DFT results

the product complex of the gas-phase protolysis Rh(C2H4)2(acac) + HI → Rh(C2H4)2I + Hacac (singlet; Hacac: acetylacetone (enol), acac: acetylacetonate) was studied in ωB97X-D3(BJ), where its H–O separation for the bond created by the reaction equals 0.99 angstrom and its H-O Mayer bond order (bond formed by the reaction) equals 0.90. The mean spectrum of 8 random O atoms in amorphous In-Ga-Zn oxide (In:Ga:Zn = 3:2:1) (defect-free, quenched sample 1, 1 eV broadening, energy scale calibrated to ZnO's measured peak) was studied in r2SCAN with a full core hole (remark: not checked against measurements; a learned potential made the glass), where its O K-edge absorption intensity at the top of peak 1 of 2 (as a cross section) equals 0.83 Mb and its O K-edge absorption cross section at the 2nd of 2 peaks equals 0.76 Mb.